Simulation summary

According to ωB97M-V//ωB97X-D3(BJ), the gas-phase dissociative electron attachment e⁻ + InCpMe2 → InCpMe + CH3⁻ (remark: not checked against measurements) has a thermodynamic energy threshold E_thr at 0 K of 2.50 eV.
According to r2SCAN-D4//ωB97X-D3(BJ), the reaction RuH(CO)(g) + e⁻ → RuH⁺(g) + CO(g) + 2e⁻ (remark: not checked against measurements; a ground state's spin is unsure) has a thermodynamic energy threshold E_thr at 0 K of 10.88 eV.
According to ωB97M-V//ωB97X-D3(BJ), dissociative electron attachment to gas-phase MnH(CO)5 producing MnH(CO)4⁻ and CO (remark: not checked against measurements) has a thermodynamic energy threshold E_thr at 0 K of -0.25 eV.
At the PBE0-D3(BJ)//ωB97X-D3(BJ) level, the gas-phase dissociative ionization e⁻ + WF5(SMe) → WF5⁺ + SMe + 2 e⁻ (remark: not checked against measurements) shows a thermodynamic energy threshold E_thr at 0 K of 11.34 eV.
At the ωB97M-V//ωB97X-D3(BJ) level, the gas-phase dissociative electron attachment e⁻ + AuCl(PF3) → Au(PF3) + Cl⁻ (remark: not checked against measurements) shows a thermodynamic energy threshold E_thr at 0 K of 0.94 eV.
According to PBE0-D3(BJ)//ωB97X-D3(BJ), the reaction HfF4(OH2)(g) + e⁻ → HfF4⁺(g) + H2O(g) + 2e⁻ (remark: not checked against measurements) has a thermodynamic energy threshold E_thr at 0 K of 14.55 eV.
According to CCSD(T)//ωB97X-D3(BJ), the gas-phase dissociative ionization e⁻ + GaCl2(OH2) → GaCl(OH2) + Cl⁺ + 2 e⁻ (remark: not checked against measurements) has a thermodynamic energy threshold E_thr at 0 K of 15.17 eV.
At the ωB97M-V//ωB97X-D3(BJ) level, the gas-phase dissociative ionization e⁻ + GeMe2(tBu) → GeMe(tBu) + CH3⁺ + 2 e⁻ (remark: not checked against measurements) shows a thermodynamic energy threshold E_thr at 0 K of 11.83 eV.